Simulation summary

| crystal | space group | case | functional | remark | result |
|---|---|---|---|---|---|
| IrTiZn2(110) | F-43m | t_film = 8.6 Å | GGA-PBEsol | doubtful: the cells may differ in a second way, such as a distortion that only some of them made, so their differences needn't come from the stated change | surface energy 1.76 J m⁻² |
| AuFePt2(110) | P4/mmm | t_film = 3.9 Å | v2-sregTM | - | density of states within about 0.2 eV of the Fermi energy 0.775 states/eV per atom; spin polarisation of the electronic states near the Fermi level -48.46 %; highest spin moment of any atom 3.249 Bohr magnetons |